Computed values

polar orthorhombic HfO2 (No. 29) with Al on 6.25% of cation sites, filling adjacent cation planes perpendicular to the b axis one after another, and compensating vacancies on 1.56% of O sites, stress-free, Hf30Al2O63 cell, single domain, axis 1 the long one and 3 along the polarization as counted from fluorite
functional: HSE06
remark: not checked against measurements
piezoelectric charge constant d33: -3.1 pm/V
piezoelectric charge constant d31: -9.2 pm/V
piezoelectric charge constant d32: -0.4 pm/V
piezoelectric charge constant d15: -7.9 pm/V
piezoelectric charge constant d24: 5.9 pm/V
d33,f (clamped film, along c): -4.56 pm/V

Al-doped ferroelectric HfO2 (Pca21, 12.5% cation substitution, 3.12% of O sites vacant for charge compensation) with dopants filling adjacent (001) cation planes one after another, stress-free, Hf28Al4O62 cell, single domain, axis 1 the long one and 3 along the polarization as counted from fluorite
functional: r2SCAN
remark: not checked against measurements; uncertain, as one strain is very soft
piezoelectric charge constant d33: -1.7 pm/V
piezoelectric charge constant d31: -8.3 pm/V
piezoelectric charge constant d32: -0.5 pm/V
piezoelectric charge constant d15: -13.1 pm/V
piezoelectric charge constant d24: 14.4 pm/V

polar orthorhombic (Pca21) Hf0.5Zr0.5O2 with Zn on 6.25% of the cation sites and compensating vacancies on 3.12% of the O sites, stress-free, one quasi-random Hf15Zr15Zn2O62 cell, single domain, axis 1 the long one and 3 along the polarization as counted from fluorite
functional: HSE06
remark: not checked against measurements
piezoelectric charge constant d33: -0.7 pm/V
piezoelectric charge constant d31: -2.9 pm/V
piezoelectric charge constant d32: -2.0 pm/V
piezoelectric charge constant d15: -1.2 pm/V
piezoelectric charge constant d24: 8.1 pm/V
d33,f (clamped film, along c): -2.05 pm/V

polar orthorhombic (Pca21) ZrO2 with Mg on 3.12% of the cation sites and Mo on 3.12% of the cation sites, stress-free, one quasi-random Zr30MgMoO64 cell, single domain, axis 1 the long one and 3 along the polarization as counted from fluorite
functional: r2SCAN+rVV10
remark: not checked against measurements
piezoelectric charge constant d33: -2.9 pm/V
piezoelectric charge constant d31: -5.3 pm/V
piezoelectric charge constant d32: -3.3 pm/V
piezoelectric charge constant d15: -4.2 pm/V
piezoelectric charge constant d24: 9.0 pm/V
d33,f (clamped film, along c): -5.23 pm/V

wurtzite Al0.75Sc0.25N with Si on 6.25% of the cation sites and compensating vacancies on 2.08% of the cation sites, stress-free, one quasi-random Al32Sc12Si3N48 cell, single domain
functional: HSE06
remark: the same calculation in r2SCAN+rVV10 missed its lab check
piezoelectric charge constant d33: 14.1 pm/V
piezoelectric charge constant d31: -4.8 pm/V
piezoelectric charge constant d15: -2.6 pm/V
d33,f (clamped film, along c): 9.31 pm/V

polar Pca2₁ phase of Hf0.5Zr0.5O2 with 6.25 cat.% Yb and compensating vacancies on 1.56% of O sites, stress-free, one quasi-random Hf15Zr15Yb2O63 cell, single domain, axis 1 the long one and 3 along the polarization as counted from fluorite
functional: r2SCAN
remark: not checked against measurements
piezoelectric charge constant d33: -1.5 pm/V
piezoelectric charge constant d31: -2.8 pm/V
piezoelectric charge constant d32: -2.4 pm/V
piezoelectric charge constant d15: -2.9 pm/V
piezoelectric charge constant d24: 7.6 pm/V
d33,f (clamped film, along c): -3.12 pm/V

polar Pca2₁ phase of ZrO2 with 6.25 cat.% Be and compensating vacancies on 3.12% of O sites, stress-free, one quasi-random Zr30Be2O62 cell, single domain, axis 1 the long one and 3 along the polarization as counted from fluorite
functional: HSE06
remark: not checked against measurements
piezoelectric charge constant d33: -0.5 pm/V
piezoelectric charge constant d31: -3.8 pm/V
piezoelectric charge constant d32: -2.0 pm/V
piezoelectric charge constant d15: -3.4 pm/V
piezoelectric charge constant d24: 6.9 pm/V
d33,f (clamped film, along c): -2.17 pm/V

w-GaN with 12.5% Si and 4.17% compensating vacancies on the cation sublattice, stress-free, one quasi-random Ga40Si6N48 cell, single domain
functional: PBEsol
remark: the same calculation in r2SCAN+rVV10 missed its lab check
piezoelectric charge constant d33: 2.9 pm/V
piezoelectric charge constant d31: -1.4 pm/V
piezoelectric charge constant d15: -3.3 pm/V
d33,f (clamped film, along c): 2.22 pm/V

(Mg, Hf)-codoped wurtzite AlN (25% and 25% of cation sites, respectively) with alternating doped and undoped basal planes, stress-free, Al24Mg12Hf12N48 cell, single domain
functional: HSE06
remark: the same calculation in r2SCAN+rVV10 missed its lab check
piezoelectric charge constant d33: 20.4 pm/V
piezoelectric charge constant d31: -7.5 pm/V
piezoelectric charge constant d15: -4.2 pm/V
d33,f (clamped film, along c): 11.09 pm/V

orthorhombic Pca2_1 Hf0.5Zr0.5O2 doped with Sn on 6.25% of the cation sites, with uncompensated vacancies on 3.12% of the O sites, stress-free, one quasi-random Hf15Zr15Sn2O62 cell, single domain, axis 1 the long one and 3 along the polarization as counted from fluorite
functional: r2SCAN+rVV10
remark: not checked against measurements
piezoelectric charge constant d33: -1.6 pm/V
piezoelectric charge constant d31: -3.4 pm/V
piezoelectric charge constant d32: -3.4 pm/V
piezoelectric charge constant d15: -3.9 pm/V
piezoelectric charge constant d24: 7.3 pm/V
d33,f (clamped film, along c): -3.69 pm/V

Mg/Mo co-substituted wurtzite AlN with cation-site fractions of 37.5% Mg and 12.5% Mo, stress-free, one quasi-random Al24Mg18Mo6N48 cell, single domain
functional: HSE06
remark: the same calculation in r2SCAN+rVV10 missed its lab check; an electronic state is unsure
piezoelectric charge constant d33: 23.7 pm/V
piezoelectric charge constant d31: -6.8 pm/V
piezoelectric charge constant d15: -2.9 pm/V
d33,f (clamped film, along c): 15.53 pm/V

wurtzite-phase Zn0.67Mg0.33O in which selenium occupies 8.33% of the anion positions, stress-free, one quasi-random Zn32Mg16O44Se4 cell, single domain
functional: HSE06
remark: the same calculation in r2SCAN+rVV10 missed its lab check
piezoelectric charge constant d33: 11.7 pm/V
piezoelectric charge constant d31: -5.3 pm/V
piezoelectric charge constant d15: -9.3 pm/V
d33,f (clamped film, along c): 6.59 pm/V

Pca21-phase HfO2 doped with 6.25% Al and 3.12% Ti (cation-site basis) and containing 1.56% compensating O vacancies (O-site basis), stress-free, one quasi-random Hf29Al2TiO63 cell, single domain, axis 1 the long one and 3 along the polarization as counted from fluorite
functional: r2SCAN
remark: not checked against measurements; uncertain, as one strain is very soft
piezoelectric charge constant d33: -2.0 pm/V
piezoelectric charge constant d31: -11.6 pm/V
piezoelectric charge constant d32: -1.6 pm/V
piezoelectric charge constant d15: -13.3 pm/V
piezoelectric charge constant d24: 13.3 pm/V

Sr/Ti co-substituted wurtzite AlN with cation-site fractions of 4.17% Sr and 4.17% Ti, stress-free, one quasi-random Al44Sr2Ti2N48 cell, single domain
functional: PBEsol
remark: the same calculation in r2SCAN+rVV10 missed its lab check
piezoelectric charge constant d33: 7.7 pm/V
piezoelectric charge constant d31: -3.0 pm/V
piezoelectric charge constant d15: -3.6 pm/V
d33,f (clamped film, along c): 5.54 pm/V

wurtzite AlN with Zr on 6.25% of the cation sites and compensating vacancies on 2.08% of the cation sites, stress-free, one quasi-random Al44Zr3N48 cell, single domain
functional: PBEsol
remark: the same calculation in r2SCAN+rVV10 missed its lab check
piezoelectric charge constant d33: 10.4 pm/V
piezoelectric charge constant d31: -3.8 pm/V
piezoelectric charge constant d15: -2.9 pm/V
d33,f (clamped film, along c): 7.58 pm/V

polar orthorhombic (Pca21) ZrO2 with Fe on 6.25% of the cation sites and compensating vacancies on 1.56% of the O sites, stress-free, one quasi-random Zr30Fe2O63 cell, single domain, axis 1 the long one and 3 along the polarization as counted from fluorite
functional: HSE06
remark: not checked against measurements
piezoelectric charge constant d33: -0.9 pm/V
piezoelectric charge constant d31: -4.8 pm/V
piezoelectric charge constant d32: -2.7 pm/V
piezoelectric charge constant d15: -4.6 pm/V
piezoelectric charge constant d24: 9.6 pm/V
d33,f (clamped film, along c): -2.95 pm/V

Er-substituted wurtzite AlN (33.3% cation-site substitution), stress-free, one quasi-random Al32Er16N48 cell, single domain
functional: LDA
remark: the same calculation in r2SCAN+rVV10 missed its lab check
piezoelectric charge constant d33: 20.2 pm/V
piezoelectric charge constant d31: -8.4 pm/V
piezoelectric charge constant d15: -4.8 pm/V
d33,f (clamped film, along c): 10.24 pm/V

polar orthorhombic (Pca21) Hf0.5Zr0.5O2 with Al on 12.5% of the cation sites and Nb on 12.5% of the cation sites, stress-free, one quasi-random Hf12Zr12Al4Nb4O64 cell, single domain, axis 1 the long one and 3 along the polarization as counted from fluorite
functional: LDA
remark: not checked against measurements; uncertain, as one strain is very soft; functionals disagree widely
piezoelectric charge constant d33: -2.5 pm/V

wurtzite Al0.75Sc0.25N with La on 16.7% of the cation sites, stress-free, one quasi-random Al28Sc12La8N48 cell, single domain
functional: LDA
remark: the same calculation in r2SCAN+rVV10 missed its lab check
piezoelectric charge constant d33: 23.4 pm/V
piezoelectric charge constant d31: -10.2 pm/V
piezoelectric charge constant d15: -9.8 pm/V
d33,f (clamped film, along c): 11.20 pm/V

polar Pca2₁ phase of Hf0.5Zr0.5O2 with 3.12 cat.% Sr and compensating vacancies on 1.56% of O sites, stress-free, one quasi-random Zr16Hf15SrO63 cell, single domain, axis 1 the long one and 3 along the polarization as counted from fluorite
functional: r2SCAN
remark: not checked against measurements
piezoelectric charge constant d33: -1.7 pm/V
piezoelectric charge constant d31: -3.3 pm/V
piezoelectric charge constant d32: -2.9 pm/V
piezoelectric charge constant d15: -3.7 pm/V
piezoelectric charge constant d24: 6.9 pm/V
d33,f (clamped film, along c): -3.53 pm/V

polar Pca2₁ phase of Hf0.5Zr0.5O2 with 6.25 cat.% Dy and compensating vacancies on 1.56% of O sites, stress-free, one quasi-random Hf15Zr15Dy2O63 cell, single domain, axis 1 the long one and 3 along the polarization as counted from fluorite
functional: r2SCAN+rVV10
remark: not checked against measurements
piezoelectric charge constant d33: -2.5 pm/V
piezoelectric charge constant d31: -1.6 pm/V
piezoelectric charge constant d32: -2.7 pm/V
piezoelectric charge constant d15: -2.3 pm/V
piezoelectric charge constant d24: 7.5 pm/V
d33,f (clamped film, along c): -3.93 pm/V

Y-doped wurtzite AlN (8.33% of cations replaced), dopants in full columns along [0001], stress-free, Al44Y4N48 cell, single domain
functional: r2SCAN
remark: the same calculation in r2SCAN+rVV10 missed its lab check
piezoelectric charge constant d33: 5.6 pm/V
piezoelectric charge constant d31: -2.4 pm/V
piezoelectric charge constant d15: -3.3 pm/V
d33,f (clamped film, along c): 4.18 pm/V

wurtzite AlN with In on 16.7% of the cation sites, with the dopants confined to every second basal plane, stress-free, Al40In8N48 cell, single domain
functional: r2SCAN+rVV10
remark: this method missed its lab check
piezoelectric charge constant d33: 4.9 pm/V
piezoelectric charge constant d31: -2.2 pm/V
piezoelectric charge constant d15: -3.6 pm/V
d33,f (clamped film, along c): 3.60 pm/V

Hf0.5Zr0.5O2:Si (Pca2₁, Si on 9.38% of cation sites), stress-free, one quasi-random Zr15Hf14Si3O64 cell, single domain, axis 1 the long one and 3 along the polarization as counted from fluorite
functional: r2SCAN+rVV10
remark: not checked against measurements; uncertain, as one strain is very soft; functionals disagree widely
piezoelectric charge constant d33: -9.1 pm/V

polar Pca2₁ phase of HfO2 with 9.38 cat.% Ni and compensating vacancies on 4.69% of O sites, stress-free, one quasi-random Hf29Ni3O61 cell, single domain, axis 1 the long one and 3 along the polarization as counted from fluorite
functional: HSE06
remark: not checked against measurements
piezoelectric charge constant d33: -1.2 pm/V
piezoelectric charge constant d31: -1.1 pm/V
piezoelectric charge constant d32: -1.1 pm/V
piezoelectric charge constant d15: 0.1 pm/V
piezoelectric charge constant d24: 14.4 pm/V
d33,f (clamped film, along c): -1.96 pm/V

Lu-substituted wurtzite GaN (25% cation-site substitution), stress-free, one quasi-random Ga36Lu12N48 cell, single domain
functional: r2SCAN
remark: the same calculation in r2SCAN+rVV10 missed its lab check
piezoelectric charge constant d33: 9.0 pm/V
piezoelectric charge constant d31: -3.8 pm/V
piezoelectric charge constant d15: -3.5 pm/V
d33,f (clamped film, along c): 5.60 pm/V

polar orthorhombic (Pca21) ZrO2 with Ca on 3.12% of the cation sites and Nb on 6.25% of the cation sites, stress-free, one quasi-random Zr29Nb2CaO64 cell, single domain, axis 1 the long one and 3 along the polarization as counted from fluorite
functional: PBEsol
remark: not checked against measurements
piezoelectric charge constant d33: -2.4 pm/V
piezoelectric charge constant d31: -3.0 pm/V
piezoelectric charge constant d32: -3.1 pm/V
piezoelectric charge constant d15: -3.1 pm/V
piezoelectric charge constant d24: 10.6 pm/V
d33,f (clamped film, along c): -4.33 pm/V

wurtzite GaN with Mg on 8.33% of the cation sites and Ta on 4.17% of the cation sites, stress-free, one quasi-random Ga42Mg4Ta2N48 cell, single domain
functional: PBEsol
remark: the same calculation in r2SCAN+rVV10 missed its lab check
piezoelectric charge constant d33: 3.7 pm/V
piezoelectric charge constant d31: -1.8 pm/V
piezoelectric charge constant d15: -3.3 pm/V
d33,f (clamped film, along c): 2.69 pm/V

Zn-doped wurtzite GaN with 18.8% cation substitution and compensating N vacancies on 6.25% of N sites, stress-free, one quasi-random Ga39Zn9N45 cell, single domain
functional: r2SCAN+rVV10
remark: this method missed its lab check
piezoelectric charge constant d33: 3.8 pm/V
piezoelectric charge constant d31: -2.0 pm/V
piezoelectric charge constant d15: -4.0 pm/V
d33,f (clamped film, along c): 2.69 pm/V

polar Pca2₁ phase of Hf0.25Zr0.75O2 with 3.12 cat.% Ca and compensating vacancies on 1.56% of O sites, stress-free, one quasi-random Zr24Hf7CaO63 cell, single domain, axis 1 the long one and 3 along the polarization as counted from fluorite
functional: r2SCAN
remark: not checked against measurements
piezoelectric charge constant d33: -1.5 pm/V
piezoelectric charge constant d31: -2.9 pm/V
piezoelectric charge constant d32: -3.0 pm/V
piezoelectric charge constant d15: -3.3 pm/V
piezoelectric charge constant d24: 7.9 pm/V
d33,f (clamped film, along c): -3.35 pm/V

Hf0.5Zr0.5O2:Te (Pca2₁, Te on 3.12% of cation sites), stress-free, one quasi-random Zr16Hf15TeO64 cell, single domain, axis 1 the long one and 3 along the polarization as counted from fluorite
functional: r2SCAN
remark: not checked against measurements
piezoelectric charge constant d33: -1.4 pm/V
piezoelectric charge constant d31: -3.9 pm/V
piezoelectric charge constant d32: -2.0 pm/V
piezoelectric charge constant d15: -3.5 pm/V
piezoelectric charge constant d24: 7.4 pm/V
d33,f (clamped film, along c): -3.14 pm/V

wurtzite AlN with Ga on 8.33% of the cation sites and Gd on 8.33% of the cation sites, stress-free, one quasi-random Al40Ga4Gd4N48 cell, single domain
functional: r2SCAN
remark: the same calculation in r2SCAN+rVV10 missed its lab check
piezoelectric charge constant d33: 5.8 pm/V
piezoelectric charge constant d31: -2.5 pm/V
piezoelectric charge constant d15: -3.6 pm/V
d33,f (clamped film, along c): 4.25 pm/V